Simulation summary

SevenNet-0 (machine-learned potential) run on VW8 [I4/mmm] finished: lowest optical phonon at the zone centre (negative if imaginary) = 64.10 cm⁻¹
SevenNet-l3i5 (machine-learned potential) run on MnInF6 [R-3m] finished: lowest optical phonon at the zone centre (negative if imaginary) = -116.2 cm⁻¹
r²SCAN-L run on Nb2Mn3Au [P63/mmc] (remark: doubtful: it includes the strain energy of another functional's geometry) finished: energy of formation = 0.0 eV/atom
r2SCAN run on CuGePS [R3m], +1.5% shear strain between [0001] and [1-100] finished: energy relative to the unstrained cell = 0.573 meV/atom, shear stress = 0.652 GPa, density of states within about 0.2 eV of the Fermi level = 0.041 states/eV per atom
GFN1-xTB (tight binding) run on ordered Ga0.8Al0.2As [I-4], +1.5% biaxial strain in the (001) plane, other dimensions held finished: energy relative to the unstrained cell = 3.766 meV/atom, mean in-plane stress, positive in tension = 1.709 GPa
PBEsol run on SrLaRu2Si2 [P4mm] finished: volume = 21 Å³/atom
N12-SX run on Mg5Pd4Pt [P4/mmm], +2.25% shear strain between [100] and [001] (remark: doubtful) finished: density of states within about 0.2 eV of the Fermi level = 0.209 states/eV per atom
optB88-vdW run on Co3Pt5 [Pmm2] (remark: doubtful: it includes the strain energy of another functional's geometry) finished: energy of formation = 0.0 eV/atom
r2SCAN run on Ta3Pt2Ni [P21/m] finished: energy of formation = -0.4 eV/atom
LDA run on Ag2AuCu5 [Amm2] finished: calculated band gap = 0.0 eV
MACE-MPA-0 (machine-learned potential) run on Cr5Co [Cmmm] (remark: not the ground state) finished: shear modulus (Hill average) = 101.9 GPa, Young's modulus (Hill average) = 255.6 GPa, Poisson's ratio (Hill average) = 0.254, longitudinal speed of sound in a polycrystal = 6.359 km/s, transverse speed of sound in a polycrystal = 3.653 km/s, elastic Debye temperature = 534.3 K
HSE06 run on NbMoAl6 [P4/mmm] finished: density of states within about 0.2 eV of the Fermi level = 0.317 states/eV per atom, shear modulus (Hill average) = 95.74 GPa, Young's modulus (Hill average) = 235.2 GPa, elastic constant C11 = 224.7 GPa, elastic constant C12 = 136.5 GPa, elastic constant C13 = 72.77 GPa